Simulation summary

According to AM05, the point defect Au$_\text{Mg}$ in MgZn$_3$SSe$_3$ (space group #8) (substituted fraction x = 1/4) (remark: doubtful: it includes the strain energy of another functional's geometry) has an energy of substitution of 3.78 eV.

According to HSE, the (110) ScZrRuCo surface (space group #216) (film thickness 6.7 Å) (remark: doubtful: it includes the strain energy of another functional's geometry) has a γ$_{surf}$ of 2.30 J m⁻².

At the GGA-PBEsol level, the (100) YNiP$_2$ surface (space group #119) (film thickness 5.7 Å) shows a work function φ of 3.94 eV.

At the WC level, the point defect Ca$_\text{Ba}$ in BaZn$_2$ (space group #74) (substituted fraction x = 1/8) shows a near-Fermi-level density of states (DOS, window half-width ≈ 0.4 eV) of 0.640 states/eV per atom.

According to r²SCAN, a (110)-oriented surface of VS (vanadium monosulfide) (space group #62) (film thickness 4.1 Å) has a γ$_{surf}$ of 1.17 J m⁻².

According to r²SCAN, HgGaAlTe$_4$ (space group #82) has a calculated maximum bandgap in the neighbourhood of the Fermi energy of 1.493 eV and a calculated HOMO-LUMO gap of 1.493 eV.

At the SCAN+rVV10 level, Zn$_4$SiGe$_3$O$_{12}$ (space group #146) (remark: doubtful: it includes the strain energy of another functional's geometry) shows a ΔE$_f$ of -1.93 eV per atom.

At the r2SCAN+rVV10 level, the (100) surface of Cs2NiCl5 (space group I4mm) (10.8 Å film) shows a magnetization M of 0.12 μ_B/atom.

At the r²SCAN level, SrHgSn (space group P63mc) shows a volume of 29.3 Å³ per atom.

At the r²SCAN level, V substituting for Mn in MnNiCu2 (space group I4/mmm) (1 in 9) shows a lattice parameter a of 3.531 angstrom, a c-axis lattice parameter of 7.563 angstrom, a mean dopant–neighbour distance over the 12 closest atoms of 2.538 angstrom and a relative change in volume per atom of -0.144 %.

At the MACE-MPA-0 (machine-learned potential) level, La$_2$Hf$_2$O$_5$Se$_2$ (space group #139) shows a G$_{Hill}$ of 49.27 GPa, a Young's modulus (Voigt–Reuss–Hill average) of 126.7 GPa, an elastic tensor component C$_{11}$ of 197.1 GPa, an elastic tensor component C$_{12}$ of 72.31 GPa, an elastic tensor component C$_{13}$ of 60.68 GPa and an elastic tensor component C$_{33}$ of 128.5 GPa.

According to r²SCAN, SrAgCu (space group #119) has a ΔE$_f$ of -0.14 eV per atom.

According to SCAN+rVV10, the point defect Sn$_\text{Pt}^{0}$ in Hf$_6$PtSn (space group #200) (32-atom supercell) has a near-Fermi-level density of states (DOS, window half-width ≈ 0.4 eV) of 0.785 states/eV per atom.

According to BLYP, CsRbNa$_2$S$_2$ (space group #99) has a calculated E$_{gap}$ of 2.46 eV.

At the r²SCAN level, Ru substituting for Fe in Hf2FeIr (space group P4/mmm) (1 in 8) shows a near-Fermi-level density of states (DOS, window half-width ≈ 0.4 eV) of 0.543 states/eV per atom, a spin polarization ratio near the Fermi energy of 18.67 %, a cell spin magnetic moment of 6.577 μ_B and a highest spin magnetic moment among all atomic sites of 1.762 μ_B.

According to DFT-LDA, the (010) YBiO$_4$ surface (space group #15) (film thickness 16.6 Å) (remark: doubtful: it includes the strain energy of another functional's geometry) has a γ$_{surf}$ of 1.62 J m⁻².

According to HSE, RhPtPd$_2$Ga$_2$ (space group #26) has a near-Fermi-level density of states (DOS, window half-width ≈ 0.4 eV) of 0.330 states/eV per atom.

At the PBEsol+DMFT level, the point defect Y$_\text{Ca}$ in BaCaMn$_2$O$_5$ (space group #123) (substituted fraction x = 1/4) (remark: not the ground state) shows a maximum dynamically screened moment of a d shell in the paramagnetic state of 3.954 μ_B and a max. d-shell μ$_{inst}$ of 4.052 μ_B.

According to B1WC, Al substituting for In (next to 2 S and 2 Se) in AgIn5S4Se4 (space group P-42m) (1 in 10) has a calculated maximum bandgap in the neighbourhood of the Fermi energy of 1.198 eV and a calculated HOMO-LUMO gap of 1.198 eV.

At the r²SCAN level, the (010) surface of Zr2IrZn (space group P21/m) (8.6 Å film) shows a near-Fermi-level density of states (DOS, window half-width ≈ 0.2 eV) of 0.642 states/eV per atom.

According to HSEsol, a (110) film of MnNi2Al3 (about 8 Å thick) has a calculated E$_{gap}$ of 0.00 eV.

According to PET-OMAD-S (machine-learned potential), AgTaSe3 (space group Cmcm) has a Debye characteristic temperature from elastic data of 204.3 K.

According to HSE, the (11-20) surface of Sc2SeS (space group P63/mmc) (9.2 Å film) (remark: doubtful: it includes the strain energy of another functional's geometry) has a γ$_{surf}$ of 1.06 J m⁻².

According to optB86b-vdW, the point defect Al$_\text{Si}$ (9-fold site) in LaPd$_6$Si$_4$ (space group #187) (substituted fraction x = 1/12) has a near-Fermi-level density of states (DOS, window half-width ≈ 0.4 eV) of 0.437 states/eV per atom.